Computed values

Task: estimate the WC result for NaCO2 (P21/c) (+0.5% uniaxial strain along [010]).
Answer: computed electronic band gap 3.25 eV

Task: estimate the DFT-HSE06 result for TaVSe5 (I4mm) (under an applied pressure of 8 GPa).
Answer: computed electronic band gap 0.00 eV

Q: What does SevenNet-0 (machine-learned potential) give for Pb2BiTaO6 (Amm2)?
A: The min. optical phonon freq. at Γ (imag. as negative) is 30.71 cm⁻¹.

Task: estimate the DFT-PBEsol result for ordered NiGe0.25Si0.75 (R3).
Answer: mean atomic volume 11.6 Å³ per atom